* Mo(110)-(2×1)-O (θ = 1/2, 3-fold hollow sites), C atom (bonded to O and Ru, and to 2 Mo of the surface) of intact adsorbed tricarbonyl(1,3-cyclohexadiene)ruthenium, adsorbed at an areal density of 0.89/nm²: PBEsol ΔSCF on r²SCAN+rVV10 geometries (remark: not checked against measurements; at best metastable, as a reacted form is lower) core-level C 1s binding-energy shift (relative to C bonded to O and Ru in gaseous Ru(chd)(CO)3, after adding the adsorbate-free surface's work function) -2.33 eV